{"formula": "CoAl7 intermetallic", "sg": "P2/m", "xc": "DFT (PBEsol)", "density of states within about 0.2 eV of the Fermi level [states/eV per atom]": 0.458, "shear modulus (Hill average) [GPa]": 40.51, "Young's modulus (Hill average) [GPa]": 107.4, "Poisson's ratio (Hill average)": 0.326, "longitudinal speed of sound in a polycrystal [km/s]": 6.721, "transverse speed of sound in a polycrystal [km/s]": 3.417}
{"formula": "zirconium hafnium niobium nitride ZrHfNbN3", "sg": "P3m1", "case": "-1.5% biaxial strain in the (0001) plane", "xc": "hybrid DFT (HSE06)", "density of states within about 0.2 eV of the Fermi level [states/eV per atom]": 0.276, "energy relative to the unstrained cell [meV/atom]": 8.823, "mean in-plane stress, positive in tension [GPa]": -7.675}
{"formula": "WPt3In2 intermetallic", "sg": "P4/mmm", "xc": "DFT (r2SCAN)", "density of states within about 0.2 eV of the Fermi level [states/eV per atom]": 0.545}
{"formula": "B1 Ga2 In2 Sb5", "sg": "I-4m2", "xc": "TASK", "density of states within about 0.2 eV of the Fermi level [states/eV per atom]": 0.021}
{"formula": "V3Mo intermetallic", "sg": "P4/mmm", "xc": "hybrid DFT (HSE06)", "density of states within about 0.2 eV of the Fermi level [states/eV per atom]": 1.128, "mean Fermi velocity [10⁵ m/s]": 4.816, "elastic constant C11 [GPa]": 157.5, "elastic constant C12 [GPa]": 278.4, "elastic constant C13 [GPa]": 231.2, "elastic constant C33 [GPa]": 253.9}
{"formula": "Ti2W7 intermetallic", "sg": "P-3m1", "xc": "hybrid DFT (HSE06)", "density of states within about 0.2 eV of the Fermi level [states/eV per atom]": 0.578}
{"formula": "ZrCuAuZn", "sg": "F-43m", "xc": "SCAN", "density of states within about 0.2 eV of the Fermi level [states/eV per atom]": 0.345, "mean Fermi velocity [10⁵ m/s]": 5.465}
{"formula": "tantalum tungsten nitride TaWN2", "sg": "Pmc21", "case": "on the lattice of TaNbN2", "xc": "OFR2", "density of states within about 0.2 eV of the Fermi level [states/eV per atom]": 0.599}
{"formula": "Nb3In intermetallic", "sg": "P4/mmm", "xc": "rev-vdW-DF2", "remark": "doubtful", "density of states within about 0.2 eV of the Fermi level [states/eV per atom]": 0.644, "mean Fermi velocity [10⁵ m/s]": 2.984}
{"formula": "nickel antimonide Ni3Sb", "sg": "Pm-3m", "xc": "PBEsol+SOC", "density of states within about 0.2 eV of the Fermi level [states/eV per atom]": 0.898}
{"formula": "B2 C1 Ta2 W1", "sg": "Amm2", "xc": "OFR2", "density of states within about 0.2 eV of the Fermi level [states/eV per atom]": 0.536}
{"formula": "NbWAl", "sg": "Cmcm", "xc": "vdW-DF2", "density of states within about 0.2 eV of the Fermi level [states/eV per atom]": 0.435}
{"formula": "Fe5NiGa2", "sg": "I4/mmm", "xc": "DFT (r2SCAN)", "density of states within about 0.2 eV of the Fermi level [states/eV per atom]": 0.563, "spin polarisation near the Fermi level [%]": -52.23, "largest spin moment on one atom [μB]": 2.692}
{"formula": "TaNbVW intermetallic", "sg": "F-43m", "xc": "DFT (LDA)", "density of states within about 0.2 eV of the Fermi level [states/eV per atom]": 1.137, "mean Fermi velocity [10⁵ m/s]": 5.318}
{"formula": "TiAgAl intermetallic", "sg": "P63/mmc", "case": "on the lattice of TiPdAl", "xc": "DFT (LDA)", "density of states within about 0.2 eV of the Fermi level [states/eV per atom]": 0.831}
{"formula": "ZrAg2In intermetallic", "sg": "F-43m", "xc": "DFT (PBEsol)", "density of states within about 0.2 eV of the Fermi level [states/eV per atom]": 0.482, "mean Fermi velocity [10⁵ m/s]": 4.677, "shear modulus (Hill average) [GPa]": 29.04, "Young's modulus (Hill average) [GPa]": 80.19, "elastic constant C11 [GPa]": 123.8, "elastic constant C12 [GPa]": 106.3}
{"formula": "magnesium tantalum carbide MgTa2C", "sg": "R-3m", "xc": "MS0", "density of states within about 0.2 eV of the Fermi level [states/eV per atom]": 0.422, "mean Fermi velocity [10⁵ m/s]": 3.071}
{"formula": "MgZrRu4 intermetallic", "sg": "F-43m", "xc": "r2SCAN+rVV10", "density of states within about 0.2 eV of the Fermi level [states/eV per atom]": 1.056}
{"formula": "LuIr4Au intermetallic", "sg": "F-43m", "xc": "DFT (r2SCAN)", "density of states within about 0.2 eV of the Fermi level [states/eV per atom]": 1.020}
{"formula": "La2Ni2GaAs", "sg": "P-6m2", "xc": "vdW-DF3-opt2", "density of states within about 0.2 eV of the Fermi level [states/eV per atom]": 0.793}
{"formula": "1T-NbSe2", "case": "+1.5% uniaxial strain along [1-100], other dimensions held", "xc": "HSE06+D3(BJ)", "density of states within about 0.2 eV of the Fermi level [states/eV per atom]": 0.440, "mean Fermi velocity [10⁵ m/s]": 6.093, "energy relative to the unstrained cell [meV/atom]": 2.488, "uniaxial stress, positive in tension [GPa]": 2.404}
{"formula": "BaLaZn2Sn2 intermetallic", "sg": "P-3m1", "case": "on the lattice of BaSrZn2Sn2", "xc": "DFT (PBEsol)", "density of states within about 0.2 eV of the Fermi level [states/eV per atom]": 0.508, "Drude plasma energy (mean over directions) [eV]": 2.319, "Drude plasma energy (in the basal plane) [eV]": 2.783, "resistivity times mean free path, ρλ (mean over directions) [10⁻¹⁶ Ω m²]": 31.17, "resistivity times mean free path, ρλ (in the basal plane) [10⁻¹⁶ Ω m²]": 21.58}
{"formula": "TaIr3", "sg": "P63/mmc", "case": "on the lattice of TaNi3", "xc": "optB88-vdW", "density of states within about 0.2 eV of the Fermi level [states/eV per atom]": 0.279}
{"formula": "Al1 As1 Ga2 In1 N3", "sg": "Pm", "xc": "DFT (r2SCAN)", "density of states within about 0.2 eV of the Fermi level [states/eV per atom]": 0.062}
{"formula": "Ta3Ru4Cu intermetallic", "sg": "Pmmm", "xc": "DFT (PBEsol)", "density of states within about 0.2 eV of the Fermi level [states/eV per atom]": 0.358, "shear modulus (Hill average) [GPa]": 91.54, "Young's modulus (Hill average) [GPa]": 246.2, "Poisson's ratio (Hill average)": 0.345, "longitudinal speed of sound in a polycrystal [km/s]": 5.216, "transverse speed of sound in a polycrystal [km/s]": 2.540}
{"formula": "Ag1 Eu1 F1 S1", "sg": "P4/nmm", "xc": "PBEsol+SOC", "density of states within about 0.2 eV of the Fermi level [states/eV per atom]": 1.415, "largest spin moment on one atom [μB]": 6.523, "largest orbital moment on one atom, in size [μB]": 0.324}
{"formula": "Mo2RhCu intermetallic", "sg": "Pmmm", "case": "on the lattice of Mo2RhPt", "xc": "MS-PBEl", "density of states within about 0.2 eV of the Fermi level [states/eV per atom]": 0.669, "mean Fermi velocity [10⁵ m/s]": 4.467}
{"formula": "CaRu2GeP", "sg": "I4mm", "xc": "hybrid DFT (HSE06)", "density of states within about 0.2 eV of the Fermi level [states/eV per atom]": 0.359, "shear modulus (Hill average) [GPa]": 81.24, "Young's modulus (Hill average) [GPa]": 199.5, "elastic constant C11 [GPa]": 279.9, "elastic constant C12 [GPa]": 85.06, "elastic constant C13 [GPa]": 64.53}
{"formula": "PdCuZn2 intermetallic", "sg": "P4/mmm", "xc": "AM05", "density of states within about 0.2 eV of the Fermi level [states/eV per atom]": 0.322, "mean Fermi velocity [10⁵ m/s]": 8.615}
{"formula": "iridium silicide Ir3Si2", "sg": "P-3m1", "xc": "DFT (PBEsol)", "density of states within about 0.2 eV of the Fermi level [states/eV per atom]": 0.204, "shear modulus (Hill average) [GPa]": 112.9, "Young's modulus (Hill average) [GPa]": 296.8, "elastic constant C11 [GPa]": 440.8, "elastic constant C12 [GPa]": 196.1, "elastic constant C13 [GPa]": 212.2}
{"formula": "TaW2Ti", "sg": "Imm2", "xc": "DFT (r2SCAN)", "density of states within about 0.2 eV of the Fermi level [states/eV per atom]": 0.865, "mean Fermi velocity [10⁵ m/s]": 4.307}
{"formula": "Mo5Sn", "sg": "Cmmm", "case": "on the lattice of Ta5Sn", "xc": "DFT (LDA)", "density of states within about 0.2 eV of the Fermi level [states/eV per atom]": 1.118}